zinc blende GaAs, (O<sub>As</sub>–Se<sub>As</sub>) defect complex, charge +1, spin 1/2, about Cs symmetry, nucleus: As with 4 Ga at 2.44 to 2.46 Å, 2.46 Å from the atom with the most spin, mean of 2 alike by DD-PBE0 on HSE06 geometries (remark: this charge is never the stable one) -> quadrupole coupling eQVzz/h of ⁷⁵As 29.0 MHz, net spin on the atom (in its Voronoi cell) 0.082 electrons